With r²SCAN+rVV10 with HSE06 band edges, we obtain for Fe(110) in contact with spinel-structured ZnAl$_{2}$O$_{4}$(001) a Schottky barrier Φ$_{n}$ of 2.39 eV. With r²SCAN+rVV10 with HSE06 band edges, we obtain for Pd(100) (Fm$\bar{3}$m)/BaAl$_{2}$Te$_{4}$(100) (P4/nbm) (remark: this method failed a lab check: a barrier's change between two metals on one substrate) a Schottky barrier Φ$_{n}$ of 0.488 eV and a Schottky barrier Φ$_{p}$ of 1.52 eV.